Computed values

Within DFT-PBE, La₂AlLuO₆ (space group Pm) (under biaxial strain of -0.8% in the (001) plane) is found to have a mean electron effective mass of 0.53 m_e.
Within DFT-r2SCAN, alpha-titanium is found to have a lowest optical phonon at the zone centre (negative if imaginary) of 147.9 cm⁻¹.
ordered Sc₀.₅In₀.₅N (space group R3̄m) was studied in WC (remark: doubtful: it includes the strain energy of another functional's geometry), where its energy relative to the C2/m order equals -12.57 meV/atom.
Within revTPSS, CdMnSe2 (space group Cm) is found to have a mean electron effective mass of 0.18 m_e.
Within rev-vdW-DF2, TiMoSeTe₃ (space group P3m1) (-4.5% axial strain in the [112̄0] direction) is found to have a lattice constant a of 3.557 Å, a lattice constant c of 13.91 Å, a density of 6.826 g/cm³, a mean distance to the nearest neighbour of 2.678 Å, a shortest distance from Se to its first shell of neighbours of 2.555 Å and a longest distance from Se to its first shell of neighbours of 2.601 Å.
Within HSEsol, TiSiC2 (space group R3m) (+2% biaxial strain in the (0001) plane) is found to have a calculated smallest direct gap of 2.272 eV.
Within MS2, ordered In₀.₁₂₅Al₀.₈₇₅N (space group P3m1) (cell parameters taken from GaAl₇N₈) is found to have a mean electron effective mass of 0.54 m_e.
Within MACE-MPA-0 (machine-learned potential), LaY2ScO6 (space group R3) is found to have an elastic constant C44 of 59.35 GPa, a Poisson's ratio (Hill average) of 0.298, a longitudinal speed of sound in a polycrystal of 6.337 km/s, a transverse speed of sound in a polycrystal of 3.401 km/s and an elastic Debye temperature of 462.4 K.
Within DFT-PBEsol, NiCu (space group Pm3̄m) is found to have a formation energy of 0.09 eV/atom.
Ba₂HgB₂O₆ (space group R3̄m) (under an applied pressure of 7.5 GPa) was studied in mBJ (remark: doubtful), where its hole mass (harmonic mean over directions) equals 1.473 m_e.
CuGaO2 (space group P3m1) was studied in PBE+D3(BJ), where its net magnetic moment equals 0.03 μB/atom.
ordered Cd₀.₇₅Hg₀.₂₅S (space group P4̄3m) was studied in HSE06@PBE, where its calculated smallest direct gap equals 1.597 eV.